Calculated properties

According to r²SCAN+rVV10, H2 adsorbed on a full inhibitor layer of chlorotrimethylsilane (bound by SiMe3Cl → SiC3H9* + Cl*; 2.0 per nm²) on Mo(110) (clean surface) (1.54 nm² supercell) has a d(H_ads–Mo_surf), shortest of 3.08 Å and a net molecular charge in the adsorbed state (Bader partitioning) of -0.03 e.